r²SCAN predicts that phosphorus at the Σ5 (310)[001] symmetric tilt grain boundary in fcc copper (one segregated atom for every 0.81 nm² of boundary) (remark: this method missed its lab check) has a min E_seg vs. substitutional solute in bulk Cu (E_seg < 0: segregation favored) of -0.76 eV.